{"formula": "isolated Ga atom on unsupported graphene with a tetravacancy centred on one C site, its three neighbours also missing", "xc": "HSE06+rVV10 on r2SCAN+rVV10 geometries", "remark": "not checked against measurements", "permeation barrier across the sheet, referenced to the landing site [eV]": 1.89}
{"formula": "single Zn atom on free-standing monolayer 1H-MoSe2 with a single Mo vacancy", "xc": "r2SCAN+rVV10", "remark": "not checked against measurements; leaving the opening costs more", "permeation barrier across the sheet, referenced to the landing site [eV]": 0.00}
{"formula": "single W atom on unsupported pristine trigonal-prismatic (1H) monolayer MoS2 at 6% equibiaxial tensile strain", "xc": "RPBE on r2SCAN+rVV10 geometries", "remark": "not checked against measurements; assumes that the spin changes freely", "permeation barrier across the sheet, referenced to the landing site [eV]": 2.41}
{"formula": "single In atom on freestanding graphene with a V3 defect", "xc": "rev-vdW-DF2 on r2SCAN+rVV10 geometries", "remark": "not checked against measurements; a trap on the path costs more to leave; leaving the opening costs more", "permeation barrier across the sheet, referenced to the landing site [eV]": 0.77}
{"formula": "one Bi atom on free-standing monolayer 1H-MoS2 with one S vacancy in the upper face", "xc": "RPBE on r2SCAN+rVV10 geometries", "remark": "not checked against measurements", "permeation barrier through the sheet from the upper side, relative to the adsorption site where the atom lands [eV]": 8.25, "through-layer migration barrier for an atom landing on the lower face, relative to its landing site [eV]": 6.11}
{"formula": "one Al atom on free-standing monolayer 1H-WS2 with two neighbouring S vacancies in the upper face", "xc": "r2SCAN+rVV10", "remark": "not checked against measurements; assumes that the spin changes freely", "permeation barrier through the sheet from the upper side, relative to the adsorption site where the atom lands [eV]": 3.25, "through-layer migration barrier for an atom landing on the lower face, relative to its landing site [eV]": 2.68}
{"formula": "Rh on pristine free-standing 1L h-BN (single atom)", "xc": "r2SCAN+rVV10", "remark": "not checked against measurements", "permeation barrier across the sheet, referenced to the landing site [eV]": 5.73}
{"formula": "single Cu atom on a free-standing 1H-MoS2 sheet one layer thick, with one S vacancy on its upper face, stretched 6% biaxially", "xc": "RPBE on r2SCAN+rVV10 geometries", "remark": "not checked against measurements; from below, a trap on the path costs more to leave", "permeation barrier through the sheet from the upper side, relative to the adsorption site where the atom lands [eV]": 1.89, "through-layer migration barrier for an atom landing on the lower face, relative to its landing site [eV]": 0.91}
{"formula": "one Fe atom on free-standing monolayer 1H-MoS2 with O in place of one S of the upper face", "xc": "RPBE on r2SCAN+rVV10 geometries", "remark": "not checked against measurements", "permeation barrier through the sheet from the upper side, relative to the adsorption site where the atom lands [eV]": 2.87, "through-layer migration barrier for an atom landing on the lower face, relative to its landing site [eV]": 3.10}
{"formula": "1T-PtSe2 monolayer, free-standing, with adjacent upper-face and lower-face Se vacancies at minimum separation and one V atom", "xc": "HSE06+rVV10 on r2SCAN+rVV10 geometries", "remark": "not checked against measurements; may not be converged; a trap on the path costs more to leave; leaving the opening costs more", "permeation barrier across the sheet, referenced to the landing site [eV]": 0.53}
{"formula": "Mo single atom + V_S(top) in free-standing 1H-MoS2 monolayer", "xc": "HSE06+rVV10 on r2SCAN+rVV10 geometries", "remark": "not checked against measurements; from below, a trap on the path costs more to leave; assumes that the spin changes freely", "permeation barrier through the sheet from the upper side, relative to the adsorption site where the atom lands [eV]": 3.64, "through-layer migration barrier for an atom landing on the lower face, relative to its landing site [eV]": 1.68}
{"formula": "one Li atom on free-standing pristine graphene, at 4% biaxial tension", "xc": "RPBE on r2SCAN+rVV10 geometries", "remark": "not checked against measurements", "permeation barrier across the sheet, referenced to the landing site [eV]": 5.93}
{"formula": "one Cr atom on an unsupported 1H-MoS2 monolayer in which a single Mo is replaced with Re", "xc": "r2SCAN+rVV10", "remark": "not checked against measurements; the top is a crossing of two electronic states; assumes that the spin changes freely", "permeation barrier across the sheet, referenced to the landing site [eV]": 1.88}
{"formula": "isolated Pb atom on unsupported graphene with a divacancy whose rim has 4 C sites occupied by N", "xc": "rev-vdW-DF2 on r2SCAN+rVV10 geometries", "remark": "not checked against measurements", "permeation barrier across the sheet, referenced to the landing site [eV]": 4.72}
{"formula": "one Zn adatom on free-standing monolayer 1H-MoS2 with three vacant S columns around one ring", "xc": "HSE06+rVV10 on r2SCAN+rVV10 geometries", "remark": "not checked against measurements; leaving the opening costs more", "permeation barrier across the sheet, referenced to the landing site [eV]": 1.67}
{"formula": "Na adatom on freestanding h-BN monolayer with a B vacancy, biaxially stretched by 4%", "xc": "HSE06+rVV10 on r2SCAN+rVV10 geometries", "remark": "not checked against measurements; leaving the opening costs more", "permeation barrier across the sheet, referenced to the landing site [eV]": 2.27}
{"formula": "one Pt atom on free-standing pristine monolayer 1H-WSe2", "xc": "r2SCAN+rVV10", "remark": "not checked against measurements", "permeation barrier across the sheet, referenced to the landing site [eV]": 2.46}
{"formula": "single Sn atom on free-standing monolayer 1H-MoS2 with a single Mo vacancy", "xc": "rev-vdW-DF2 on r2SCAN+rVV10 geometries", "remark": "not checked against measurements; a trap on the path costs more to leave; leaving the opening costs more", "permeation barrier across the sheet, referenced to the landing site [eV]": 0.67}
{"formula": "Ru/1H-MoS2 free-standing monolayer with one S2 double vacancy, both S atoms of a column removed (one Ru atom)", "xc": "rev-vdW-DF2 on r2SCAN+rVV10 geometries", "remark": "not checked against measurements", "permeation barrier across the sheet, referenced to the landing site [eV]": 2.44}
{"formula": "single Mn atom on freestanding 1T-HfSe2 monolayer with one Se vacancy in the top Se layer", "xc": "rev-vdW-DF2 on r2SCAN+rVV10 geometries", "remark": "not checked against measurements", "permeation barrier through the sheet from the upper side, relative to the adsorption site where the atom lands [eV]": 1.11, "through-layer migration barrier for an atom landing on the lower face, relative to its landing site [eV]": 1.40}
{"formula": "one Re atom on suspended graphene with a H-saturated double vacancy, each of its 4 edge atoms bearing one H", "xc": "rev-vdW-DF2 on r2SCAN+rVV10 geometries", "remark": "not checked against measurements; a trap on the path costs more to leave; the highest hop lies on one face, not in the crossing; assumes that the spin changes freely; leaving the opening costs more", "permeation barrier across the sheet, referenced to the landing site [eV]": 0.65}
{"formula": "one Hf atom on a free-standing graphene membrane from which one C atom has been removed", "xc": "RPBE on r2SCAN+rVV10 geometries", "remark": "not checked against measurements; leaving the opening costs more", "permeation barrier across the sheet, referenced to the landing site [eV]": 4.95}
{"formula": "free-standing monolayer h-BN with a four-atom hole (one N and its three neighbours) whose 6 rim atoms each carry one H, plus one adsorbed Sb atom", "xc": "r2SCAN+rVV10", "remark": "not checked against measurements; assumes that the spin changes freely", "permeation barrier across the sheet, referenced to the landing site [eV]": 2.53}
{"formula": "single Na atom on suspended single-layer InSe with one V_Se in the top face", "xc": "rev-vdW-DF2 on r2SCAN+rVV10 geometries", "remark": "not checked against measurements", "permeation barrier through the sheet from the upper side, relative to the adsorption site where the atom lands [eV]": 1.92, "through-layer migration barrier for an atom landing on the lower face, relative to its landing site [eV]": 2.21}